Simulation summary

compound & space group & case & functional & remark & result \\
\hline
HfN₄Nb₂W & P-6m2, hexagonal & (11-20) surface, t_film = 7.4 Å & r2SCAN & - & density of states N(E) averaged over approximately EF ± 0.2 eV 0.382 states/eV per atom \\
AgGaHg₂S₃Se & Cm, monoclinic & - & PBEsol & doubtful: the gap is so narrow that the bands may be crossed or inverted & calculated E_gap 0.04 eV \\